First-principles data

Q: What does r²SCAN give for monoclinic Bi2AlO4F in C2/m, #12?
A: The harmonic average of the effective mass of holes over crystal directions is 0.999 m₀.

Q: What does rSCAN give for monoclinic CaCd2C3N6 in C2/m, #12?
A: The harmonic average of the effective mass of holes over crystal directions is 1.374 m₀.

Task: estimate the GGA-PBEsol result for rhombohedral Al7AsSb6 in R3m, #160.
Answer: harmonic average of the effective mass of holes over crystal directions 0.189 m₀, polycrystalline shear modulus in the Voigt-Reuss-Hill approximation 29.82 GPa, Hill Young's modulus E_H 75.86 GPa, elastic constant C11 99.93 GPa and elastic constant C12 35.28 GPa

Q: What does r2SCAN-L give for Mg2HgZn3S6 in P3m1?
A: The harmonic average of the effective mass of holes over crystal directions is 0.577 m₀.